ring-C5 adsorbed on Rh(111), ring-C5: a ring of bare carbon atoms by rev-vdW-DF2 → shortest C-Rh distance (adsorbate C, surface Rh) 2.00 angstrom, longest C-C bond length in the adsorbate 1.54 angstrom